We ran PBEsol on Ag₆Al₅InO₁₂ [P3̄1m, trigonal] and found that its conduction-band effective mass is 0.46 m_e.
When minium (O₄Pb₃) is calculated with r2SCAN, the conduction-band effective mass is 0.39 m_e.
We ran PBEsol on Al₄Ga₂InO₁₂Sc [P1, triclinic] and found that its conduction-band effective mass is 0.34 m_e.
We ran PBE on MgCd2ZnTe4 [I-4] and found that its conduction-band effective mass is 0.09 m_e.
We ran PBEsol on Al₂GaO₆Sc [R3, rhombohedral] and found that its conduction-band effective mass is 0.46 m_e.
We ran PBEsol+D3(BJ) on In4GaP5 [Imm2] and found that its conduction-band effective mass is 0.06 m_e.
When a freestanding sheet of 3R-MoS₂ [R3m, rhombohedral] (3-layer-thick film) is calculated with LDA, the conduction-band effective mass is 0.44 m_e.
When a freestanding sheet of Cu₂O₄S [Fddd, orthorhombic] (2-layer-thick film) is calculated with vdW-DF2, the conduction-band effective mass is 0.65 m_e.
When O₃SZr₂ [Pmn2₁, orthorhombic] is calculated with r²SCAN+D3(BJ)-ATM, the conduction-band effective mass is 0.51 m_e.
We ran r2SCAN on ordered Hf₀.₂₅Zr₀.₇₅O₂ [Amm2, orthorhombic] and found that its conduction-band effective mass is 0.87 m_e.
When a sheet of SbBiSeTe2 [R3m] (1 layer) is calculated with PBE+D3(BJ), the conduction-band effective mass is 0.10 m_e.
We ran LDA on Al₂GaIn₅P₆Sb₂ [Fmm2, orthorhombic] (remark: doubtful: the gap is so narrow that the bands may be inverted) and found that its conduction-band effective mass is 0.04 m_e.